{"compound": "W2B", "space_group": "I4/mcm", "system": "-0.75% (110) biaxial strain", "method": "AM05", "N(E) within ~0.2 eV of EF [states/eV per atom]": 0.574}
{"compound": "CuPd3", "space_group": "I4/mmm", "method": "r²SCAN+SOC", "N(E) within ~0.2 eV of EF [states/eV per atom]": 1.266, "⟨vF⟩ [10⁵ m/s]": 2.473}
{"compound": "HfTi3Zn4", "space_group": "I4/mmm", "method": "LDA", "N(E) within ~0.2 eV of EF [states/eV per atom]": 0.981}
{"compound": "Ag", "space_group": "Fm-3m", "system": "+1% uniaxial strain along [110]", "method": "HSE12s", "N(E) within ~0.2 eV of EF [states/eV per atom]": 0.235, "⟨vF⟩ [10⁵ m/s]": 16.17}
{"compound": "TaRu3Al2", "space_group": "P4/mmm", "method": "PBEsol", "N(E) within ~0.2 eV of EF [states/eV per atom]": 0.392, "polycrystalline shear modulus in the Voigt-Reuss-Hill approximation [GPa]": 123.8, "Young's modulus (Voigt–Reuss–Hill average) [GPa]": 316.3, "elastic constant C11 [GPa]": 426.0, "elastic constant C12 [GPa]": 145.9, "elastic constant C13 [GPa]": 145.0}
{"compound": "Sr2CrWO6 double perovskite", "space_group": "I4/m", "method": "r2SCAN", "N(E) within ~0.2 eV of EF [states/eV per atom]": 0.179, "degree of spin polarisation around EF [%]": -100, "maximum local spin moment [Bohr magnetons]": 2.282}
{"compound": "ZrNi6Al", "space_group": "P4/mmm", "system": "-3% biaxial strain in the (110) plane", "method": "vdW-DF-cx", "N(E) within ~0.2 eV of EF [states/eV per atom]": 0.661}
{"compound": "LaRuRh2B", "space_group": "P4/mmm", "system": "in the ScRuRh2B lattice", "method": "HSE12+SOC", "N(E) within ~0.2 eV of EF [states/eV per atom]": 0.360}
{"compound": "Pd5Al3", "space_group": "Cmmm", "method": "r2SCAN", "N(E) within ~0.2 eV of EF [states/eV per atom]": 0.363}
{"compound": "Zr3C2", "space_group": "R-3m", "method": "HISS+SOC", "N(E) within ~0.2 eV of EF [states/eV per atom]": 0.390}
{"compound": "CuInSn", "space_group": "P42/mmc", "method": "HSE12", "N(E) within ~0.2 eV of EF [states/eV per atom]": 0.358}
{"compound": "Ir2Ni", "space_group": "P-3m1", "method": "HISS", "N(E) within ~0.2 eV of EF [states/eV per atom]": 0.430, "degree of spin polarisation around EF [%]": 12.97, "maximum local spin moment [Bohr magnetons]": 1.375}